Computed values

With r2SCAN meta-GGA, we obtain for LiCoN in Pmn21 (+3% biaxial strain in the (010) plane) a N(E) within ~0.2 eV of E$_F$ of 0.535 states/eV per atom, a ΔE vs. the undeformed cell of 10.41 meV/atom and a mean in-plane normal stress in the tension-positive convention of 5.913 GPa.
Calculations on Cu$_4$Sc$_4$Se$_7$S in Imm2 with r2SCAN meta-GGA yield a theoretical minimum direct band gap of 1.571 eV.
With GGA-PBEsol, we obtain for CrPd4Au3 in I4/mmm (spins alternating (001) planes) a cell length a of 3.972 angstrom, a c-axis length of 15.48 angstrom, a calculated density of 14.53 g/cm3 and an average nearest-neighbor distance of 2.745 angstrom.
With r2SCAN meta-GGA, we obtain for FeCo$_4$Ni$_8$ in C2/m (under an applied pressure of 4 GPa) a N(E) within ~0.4 eV of E$_F$ of 0.872 states/eV per atom, an electron spin polarization in an energy window around E$_F$ of -67.93 % and a largest atomic spin magnetic moment of 2.999 μB.
Calculations on Na$_2$HgSiSSe$_3$ in Cm (fixed Ag$_2$HgSiSSe$_3$ cell) with HSE06 hybrid DFT yield a theoretical band gap E$_g$ of 1.87 eV.
With PET-OMat-S (machine-learned potential), we obtain for Ba$_2$IrO$_4$ in I4/mmm (+1% isotropic strain within the (001) plane) an atomic volume of 16.1 A^3/atom.
With DFT-LDA, we obtain for Cu$_2$InAlSe$_4$ in Aem2 (remark: doubtful: it includes the strain energy of another functional's geometry) a formation energy of -0.47 eV atom⁻¹.
With PET-OMAD-S (machine-learned potential), we obtain for ZrTa$_3$Pt$_2$Ge$_4$ in P1 an atomic volume of 16.5 A^3/atom.
Calculations on Ru$_3$Ir$_2$Co$_7$ in P3m1 with PET-OMat-S (machine-learned potential) yield an atomic volume of 12.4 A^3/atom.
With MACE-MPA-0 (machine-learned potential), we obtain for AgAuBi8 in C222 a Hill-averaged shear modulus G$_H$ of 5.73 GPa, a Young's modulus E in the Hill approximation of 16.57 GPa, a ν$_{VRH}$ of 0.445, a longitudinal acoustic velocity (polycrystalline average) of 2.313 km/s, a transverse sound velocity v$_t$ of the polycrystalline aggregate of 0.730 km/s and a θ$_D$ from elastic constants of 79.19 K.
With GLLB-SC, we obtain for BaSrZnP2 in Cmc21, #36 a theoretical minimum direct band gap of 1.667 eV.
Calculations on NaLiWO$_4$ in I$\bar{4}$ (fixed NaLiCrO$_4$ cell) with evGW0@r2SCAN yield a theoretical minimum direct band gap of 8.313 eV.